First-principles data

1. cubic barium magnesium plutonium oxide Ba2MgPuO6 [Fm-3m, cubic]: DFT (r2SCAN) Pu–O nearest-neighbor distance 2.06 Å, Mg–O nearest-neighbor distance 2.11 Å, Ba–O nearest-neighbor distance 2.95 Å
2. monoclinic rubidium neptunium plutonium sulfide Rb2NpPuS4 [P2/m, monoclinic]: r²SCAN+rVV10 Np–S nearest-neighbor distance 2.82 Å, Pu–S nearest-neighbor distance 2.82 Å, Rb–S nearest-neighbor distance 3.33 Å
3. hexagonal rubidium palladium arsenide Rb5PdAs2 [P63/mmc, hexagonal]: r²SCAN+rVV10 Pd–As nearest-neighbor distance 2.43 Å, Rb–Pd nearest-neighbor distance 3.40 Å, Rb–As nearest-neighbor distance 3.44 Å
4. rhombohedral AgISrTe [R-3m, rhombohedral]: r²SCAN+rVV10 Ag–Te nearest-neighbor distance 2.87 Å, Sr–I nearest-neighbor distance 3.27 Å